| formula | system | method | remark | C_Q(¹⁷O) [MHz] |
|---|---|---|---|---|
| low-density amorphous InGaZnO4 (5.24 g/cm³) | O atom (bonded to 3 In; 3.00 Å from the defect) at interstitial H (charge -1; as H on metal; nearest metals In at 1.8 Å, Zn at 2.7 Å, Zn at 2.7 Å, Ga at 2.9 Å and Ga at 3.3 Å) | HSE06 on r²SCAN geometries | such values missed their lab check; a learned potential made the glass; usually not the lowest form at this charge | 6.84 |